Simulation summary

Formula  Theory  Remark  Result
amorphous Sc0.9Sr0.1O1.45 on Si  r2SCAN with hybrid band edges  a learned potential made the glass; this method failed its lab check  electron barrier height 1.682 eV; hole barrier height 3.112 eV
Im-3m Nb(110) on Fd-3m C(110)  r2SCAN+rVV10 with HSE06 band edges  this method failed a lab check: a barrier's change between two metals on one substrate  Schottky barrier height for electrons 4.36 eV; Schottky barrier height for holes 0.94 eV
I4/mmm In(101) on P-3m1 CaZn2P2(0001)  r2SCAN+rVV10 with HSE06 band edges  this method failed a lab check: a barrier's change between two metals on one substrate  Schottky barrier height for electrons 1.18 eV; Schottky barrier height for holes 0.32 eV
TaSi2/Si(110) Schottky junction, with Ba segregation  r2SCAN with HSE06 band edges  this method failed its lab check  Schottky barrier height for electrons 0.46 eV; Schottky barrier height for holes 0.66 eV